With DFT-LDA, we obtain for a (10-10) slab of trigonal AlZnNi₄Zr₂ (P-3m1) (7.0-Å-thick slab) (remark: doubtful: it includes the strain energy of another functional's geometry) a surface energy of 2.68 J m⁻². Calculations on a (110) slab of monoclinic Al₃Ni₂Ru₃Ti₂ (C2/m) (8.0-Å-thick slab) with r2SCAN meta-GGA yield a surface energy of 2.44 J m⁻². With TM, we obtain for a (0001) slab of rhombohedral Sn₂Se₃ (tin sesquiselenide) (R-3c) (9.7-Å-thick slab) (remark: doubtful: the cell isn't fully relaxed) a surface energy of 0.20 J m⁻². Calculations on the (110) surface of Na2LiCoH6 (Fm-3m) (7.4 Å film) with DFT-LDA (remark: doubtful: it includes the strain energy of another functional's geometry) yield a surface energy of 0.76 J m⁻². With OFR2, we obtain for the (110) surface of Ti2Rh (I4/mmm) (10.7 Å film) (remark: doubtful: it includes the strain energy of another functional's geometry) a surface energy of 2.28 J m⁻². With PET-MAD-S 1.6 (machine-learned potential), we obtain for a (010) slab of triclinic ordered In₀.₅Al₀.₅Se (P-1) (5.0-Å-thick slab) a surface energy of 0.16 J m⁻². Calculations on a (11-20) slab of rhombohedral Zn₄HgSeTe₄ (R3m) (4.3-Å-thick slab) with WC (remark: doubtful: it includes the strain energy of another functional's geometry) yield a surface energy of 0.26 J m⁻². Calculations on a (110) slab of monoclinic Ru₇Nb₆Ta (C2/m) (8.5-Å-thick slab) with GGA-PBEsol yield a surface energy of 2.87 J m⁻². With DFT-LDA, we obtain for a (010) slab of monoclinic AuScBaSe₃ (P2₁/m) (10.2-Å-thick slab) (remark: doubtful: it includes the strain energy of another functional's geometry) a surface energy of 0.67 J m⁻². With vdW-DF3-opt2, we obtain for a (101) slab of tetragonal Mg₃Sr₄ (I4/mmm) (8.1-Å-thick slab) (remark: doubtful: it includes the strain energy of another functional's geometry) a surface energy of 0.56 J m⁻². With PET-OMat-S (machine-learned potential), we obtain for a (001) slab of aragonite calcium carbonate (4.0-Å-thick slab) a surface energy of 0.53 J m⁻². In experiments on CaCO3 (R-3c), the surface energy is 0.23 J/m² (experimental). With r2SCAN meta-GGA, we obtain for a (10-11) slab of rhombohedral CuCo₄ (R-3m) (4.2-Å-thick slab) a surface energy of 2.45 J m⁻². With GGA-PBEsol, we obtain for the (001) surface of BaSe3 (Cmcm) (14.6 Å film) a surface energy of 0.25 J m⁻². With HSEsol, we obtain for a (110) slab of orthorhombic NiRh₃ (Pmmm) (6.5-Å-thick slab) (remark: doubtful: it includes the strain energy of another functional's geometry) a surface energy of 1.54 J m⁻². With PET-OMat-S (machine-learned potential), we obtain for a (110) slab of cubic WV₃ (Fm-3m) (8.5-Å-thick slab) a surface energy of 2.55 J m⁻². Calculations on a (110) slab of orthorhombic Ta₃HfSi₂ (Fmm2) (8.8-Å-thick slab) with HISS+SOC (remark: doubtful: it includes the strain energy of another functional's geometry) yield a surface energy of 2.76 J m⁻². With GGA-PBEsol, we obtain for a (110) slab of monoclinic In₄Ni₃ (C2/m) (7.8-Å-thick slab) a surface energy of 1.22 J m⁻². Calculations on the (10-10) surface of Y6MoSb2 (P-62m) (7.0 Å film) with BEEF-vdW (remark: doubtful: it includes the strain energy of another functional's geometry) yield a surface energy of 0.89 J m⁻². Calculations on a (10-10) slab of trigonal Au₄Y₂Mg₃ (P-3m1) (4.1-Å-thick slab) with GGA-PBEsol yield a surface energy of 1.16 J m⁻². With r2SCAN meta-GGA, we obtain for a (100) slab of monoclinic BiIn₃Se (P2₁/m) (6.5-Å-thick slab) (remark: doubtful: it includes the strain energy of another functional's geometry) a surface energy of 0.29 J m⁻². With DFT-LDA, we obtain for a (100) slab of orthorhombic Li₂ZrO₃ (lithium metazirconate) (Cmmm) (6.3-Å-thick slab) (remark: doubtful: it includes the strain energy of another functional's geometry) a surface energy of 1.28 J m⁻². With mBEEF, we obtain for the (001) surface of Ag6Al (C2/m) (6.3 Å film) (remark: doubtful: it includes the strain energy of another functional's geometry) a surface energy of 0.84 J m⁻². With PET-MAD-S 1.6+D3(BJ) (machine-learned potential), we obtain for a (110) slab of orthorhombic In₂S₃ (indium sulphide) (Imm2) (11.2-Å-thick slab) a surface energy of 0.57 J m⁻². With HSE06 hybrid DFT, we obtain for the (10-10) surface of NiIn6Bi2 (P-62m) (6.9 Å film) (remark: doubtful: it includes the strain energy of another functional's geometry) a surface energy of 0.33 J m⁻².